| Compound | Space group | Case | Functional | Remark | Total magnetic moment per atom [μB/atom] |
|---|---|---|---|---|---|
| MnZn₃S₂Te₂ | R3̄m, rhombohedral | - | PBEsol | - | 0.6 |
| CoNiAl₂ | Fm3̄m, cubic | using the NiAgAl₂ cell parameters | GAM | - | 0.3 |
| Fe₅Al₃ | Cmmm, orthorhombic | [001] axis strained uniaxially by -1.5% | HISS | doubtful: the cells may be in different spin or electronic states, so their differences needn't come from the stated change | 1.5 |
| Rb2LiNiF6 | Fm-3m | spins ferromagnetic | PBEsol | - | 0.1 |
| Ca₄AgTiN₂ | Amm2, orthorhombic | using the Ca₄AgSnN₂ cell parameters | SOGGA | - | 0.4 |
| CrOsCo₄Al₂ | R3̄m, rhombohedral | - | LDA+SOC | - | 0.9 |
| VMn₃Se₆ | R3̄, rhombohedral | under biaxial strain of +1.6% in the (0001) plane, other dimensions fixed | r2SCAN | - | 1.4 |
| Rb₅RhTeO₂ | P4/mmm, tetragonal | - | HSE06 | - | 0.2 |
| Gd₂Si₂O₇ | C2/m, monoclinic | - | LDA+U | - | 1.3 |
| Fe3Pd5 | P4/mmm | -1.6% uniaxial strain along [100] | PBEsol | - | 1.3 |
| Cu₂CrGeSe₄ | I4̄2m, tetragonal | (001) biaxial strain, ε = +3% | MS-B86bl | - | 0.5 |
| K₃MoS₄ | I4̄3m, cubic | - | PBEsol | - | 0.1 |
| full-Heusler LuNi₂Sn | - | using the UNi₂Sn cell parameters | PBEsol | - | 0.0 |
| Cr2ZrS4 | C2/m | spins alternating (010) planes | HSE06 | - | 0.0 |
| beta-H₂NiO₂ | - | - | r2SCAN+rVV10 | - | 0.4 |
| Ca₂MnI₆ | P3̄1m, trigonal | at a pressure of 1 GPa | DSH | - | 0.6 |
| double perovskite Ba₂CoMoO₆ | - | - | optB88-vdW+SOC | - | 0.1 |
| CoPtBr₆ | C2/m, monoclinic | FM | PBEsol+SOC | - | 0.4 |
| VFeCoNi | Pmmm | - | r2SCAN | doubtful | 0.5 |
| CaMn₂P₂ | P3̄m1, trigonal | - | HSE06 | - | 1.2 |
| Mn₂Fe₂Pd₃ | Imm2, orthorhombic | under +6.75% shear between [100] and [010] | HSE06 | - | 2.1 |
| FePd4Ni4 | C2/m | - | r2SCAN | - | 0.9 |
| Mg₂MnWO₆ | P2₁/c, monoclinic | alternating spin-up and spin-down (001) planes | PBEsol+U | - | 0.0 |
| SrV₁₀O₁₅ | Cmce, orthorhombic | uniaxially strained by +3% along [010], zero transverse strain | HSE06 | doubtful | 0.2 |
| Cs₃TiF₆ | I4/mmm, tetragonal | - | r2SCAN | - | 0.1 |
| antiperovskite Co₄N | - | - | AM05 | - | 1.2 |
| Y3Fe2Au | P4/mmm | - | r2SCAN | - | 0.6 |
| Co₂Pd₃Mn₄ | C2/m, monoclinic | - | PBEsol | - | 1.8 |
| MnNi2Al | P4/mmm | - | LDA | - | 1.0 |
| Fe₃Ni | P2/m, monoclinic | [100] axis strained uniaxially by +2% | WC | - | 2.0 |
| Co₂Ag | I4/mcm, tetragonal | using the Co₂Cu cell parameters | PBEsol | - | 1.1 |
| Cr₃Ge | Fm3̄m, cubic | (111) biaxial strain, ε = -1% | r2SCAN+SOC | - | 0.5 |